With GGA-PBE, we obtain for a (010)-oriented MnP-type zirconium monotelluride surface (7.6 Å film) an average DOS within approximately ±0.2 eV of the Fermi level of 0.643 states/eV per atom.